Computed values

OV (space group Pmmn, #59)
functional: G0W0 from HSE06
smallest same-spin direct gap from G0W0 on top of HSE06: 3.71 eV
CBM exchange splitting (G0W0, HSE06 starting point): 0.00 eV
bandgap from single-shot GW on top of HSE06: 3.29 eV
exchange splitting of the valence band maximum from G0W0 on top of HSE06: 0.00 eV

rhombohedral BiFeO3 (space group R3c, #161)
functional: G0W0 from HSE06
smallest same-spin direct gap from G0W0 on top of HSE06: 3.99 eV
CBM exchange splitting (G0W0, HSE06 starting point): 0.00 eV
bandgap from single-shot GW on top of HSE06: 3.88 eV
exchange splitting of the valence band maximum from G0W0 on top of HSE06: 0.00 eV

cryolite-type CuF6Na3
functional: G0W0 from HSE06
smallest same-spin direct gap from G0W0 on top of HSE06: 6.79 eV
CBM exchange splitting (G0W0, HSE06 starting point): 3.59 eV
bandgap from single-shot GW on top of HSE06: 6.29 eV
exchange splitting of the valence band maximum from G0W0 on top of HSE06: 0.51 eV

Mg3NiO4 (space group Pm-3m, #221)
functional: G0W0 from HSE06
smallest same-spin direct gap from G0W0 on top of HSE06: 6.30 eV
CBM exchange splitting (G0W0, HSE06 starting point): 0.00 eV
bandgap from single-shot GW on top of HSE06: 6.26 eV
exchange splitting of the valence band maximum from G0W0 on top of HSE06: 0.00 eV